Crystal & System & Theory & Remark & Shortest bond from adsorbate P to surface As [Å] & Largest change in P-H bond length on adsorption [Å] \\
\hline
PH3 on GaAs(100)-(2×2) terminated by As-S dimers & adsorbed without dissociation, 0.78/nm² & r²SCAN+rVV10 & a bond of the surface opens & 2.29 & -0.012 \\